Calculations on Si(100)-(2×1) surface with every dimer terminated by one H per atom, loaded with 0.8 HF/nm² (periodic surface cell, 1.18 nm² in area) with r²SCAN+rVV10 (remark: a rebuilt layer, which a real surface needn't reach; this method missed its lab check on level shifts) yield a modification-induced vacuum level shift, measured against the potential deep inside the slab of 0.16 eV.